Computed values

| crystal | symmetry | system | functional | remark | γ_surf [J m⁻²] |
|---|---|---|---|---|---|
| (10-10) trigonal Ti3CN2 surface | #164 | d_slab = 5.2 Å | revPBE | doubtful: it includes the strain energy of another functional's geometry | 3.01 |